{"compound": "orthorhombic W3Rh5", "space_group": "Amm2, #38", "system": "at 4.5 GPa", "method": "PET-OMat-S (machine-learned potential)", "volume [Å^3/atom]": 14.4}